With r2SCAN+rVV10, we obtain for the reaction Si-O + H2 → Si-H + H-O of one molecule with one Si-O bond in non-crystalline Si2N2O (at one 1.6 Å bond picked as typical, with the attacked Si bonded to 3 O and 1 N, and the leaving O to 2 Si at an angle of 145° to the bond, before the molecule comes) (remark: a learned potential made the glass) a Bader charge on Si at the site of attack of 3.23 e and a net Bader charge on the departing O of -1.65 e.

With r2SCAN+rVV10, we obtain for the reaction Si-CH3 + NH3 → Si-NH2 + CH4 of one molecule with one Si-CH3 bond in hydrogenated amorphous silicon carbonitride (SiCN:H) with 39% H (modelled as Si36N22C28H54) (at one 1.85 Å bond picked for a low product, with the attacked Si bonded to 2 N and 2 C, and the leaving C to 3 H and 1 Si at angles of 108°, 110° and 114° to the bond, at the transition state) (remark: the glass is a bond-switching model) a Bader charge on Si at the site of attack of 2.96 e, a net Bader charge on the departing C of -0.42 e, a net Bader charge on the reacting molecule's N of -1.51 e and an AIM charge on the hydrogen atom being transferred of 0.45 e.

Calculations on the reaction Si-CH3 + H2 → Si-H + CH4 of one molecule with one Si-CH3 bond in hydrogenated amorphous SiC with 42 atomic percent hydrogen (simulated as Si40C44H60) (at one 1.88 Å bond picked for a low transition state and for a low product, with the attacked Si bonded to 2 C and 2 Si, and the leaving C to 3 H and 1 Si at angles of 108°, 109° and 114° to the bond, at the transition state) with r2SCAN+rVV10 (remark: the glass is a bond-switching model; other bonds change too) yield a Bader charge on Si at the site of attack of 1.44 e, a net Bader charge on the departing C of -0.49 e, an AIM charge on the attacking hydrogen atom from the reactant molecule of -0.44 e and an AIM charge on the hydrogen atom being transferred of 0.10 e.

With r2SCAN+rVV10, we obtain for the reaction Si-O + H2O → Si-OH + H-O of one molecule with one Si-O bond in organosilicate glass (SiCOH) with one methyl group to each Si (modelled as Si22C22O33H66) (at one 1.62 Å bond picked as typical, with the attacked Si bonded to 3 O and 1 C, and the leaving O to 2 Si at an angle of 168° to the bond, with the molecule beside it, before it reacts) (remark: the glass is a bond-switching model) a Bader charge on Si at the site of attack of 3.17 e, a net Bader charge on the departing O of -1.65 e, a net Bader charge on the reacting molecule's O of -1.27 e and an AIM charge on the hydrogen atom being transferred of 0.63 e.

Calculations on the reaction Si-CH3 + H2S → Si-SH + CH4 of one molecule with one Si-CH3 bond in methyl-terminated OSG (SiCOH) with Me/Si ≈ 0.67 (Si27C18O45H54 cell) (at one 1.84 Å bond picked for a low product, with the attacked Si bonded to 3 O and 1 C, and the leaving C to 3 H and 1 Si at angles of 110°, 111° and 111° to the bond, at the transition state) with r2SCAN+rVV10 (remark: the glass is a bond-switching model) yield a Bader charge on Si at the site of attack of 3.15 e, a net Bader charge on the departing C of -0.60 e, a net Bader charge on the reacting molecule's S of -0.49 e and an AIM charge on the hydrogen atom being transferred of 0.16 e.

Calculations on the reaction Si-O + H2 → Si-H + H-O of one molecule with one Si-O bond in non-crystalline SiO2 (at one 1.64 Å bond picked for a low product, with the attacked Si bonded to 4 O, and the leaving O to 2 Si at an angle of 157° to the bond, in the product) with r2SCAN+rVV10 (remark: a learned potential made the glass) yield a Bader charge on Si at the site of attack of 3.11 e, a net Bader charge on the departing O of -1.48 e, an AIM charge on the attacking hydrogen atom from the reactant molecule of -0.64 e and an AIM charge on the hydrogen atom being transferred of 0.67 e.

With r2SCAN+rVV10, we obtain for the reaction Si-O + H2 → Si-H + H-O of one molecule with one Si-O bond in amorphous SiO2 with one OH group per six Si atoms (Si36O75H6 model) (unreacted molecule beside one Si–O bond (1.63 Å, chosen for a low saddle-point energy), Si under attack 4-fold coordinated by O, leaving O 2-fold by Si at 138° to the bond) (remark: the glass is a bond-switching model) a Bader charge on Si at the site of attack of 3.26 e, a net Bader charge on the departing O of -1.63 e, an AIM charge on the attacking hydrogen atom from the reactant molecule of 0.00 e and an AIM charge on the hydrogen atom being transferred of 0.00 e.

With r2SCAN+rVV10, we obtain for the reaction Si-C + NH3 → Si-NH2 + H-C of one molecule with one Si-C bond in bridged organosilica glass (SiCOH) with 25% CH2 and 75% O bridges (simulated as Si32C16O48H32) (for a single bond of 1.85 Å chosen as representative, the attacked Si having 2 O and 2 C nearest neighbours and the leaving C having 2 H and 2 Si at 110°, 110° and 111° to the bond, before the molecule is introduced) (remark: the glass is a bond-switching model) a Bader charge on Si at the site of attack of 3.03 e and a net Bader charge on the departing C of -1.45 e.